| compound | case | functional | remark | isotropic ¹⁷O hyperfine coupling [MHz] | principal ¹⁷O hyperfine value (smallest in size) [MHz] | principal ¹⁷O hyperfine value (middle in size) [MHz] | principal ¹⁷O hyperfine value (largest in size) [MHz] |
|---|---|---|---|---|---|---|---|
| underdense amorphous InGaZnO4 of density 4.75 g/cm³ | O atom (neighbours Ga at 1.86 Å (which has 4 O), In at 2.15 Å (5 O), In at 2.30 Å (5 O), In at 2.30 Å (4 O); 3.57 Å from the defect) at an O vacancy holding one H (charge 0; as H on metal; the missing O was bonded to 1 In, 1 Ga and 1 Zn; nearest metals Zn at 1.7 Å, Ga at 1.9 Å, In at 2.8 Å, Ga at 3.2 Å and Zn at 3.7 Å) | r2SCAN | not checked against measurements; a learned potential made the glass; it may ionize in a larger cell; this form is never the stable one in HSE06 | -75.5 | -67.9 | -68.5 | -90.1 |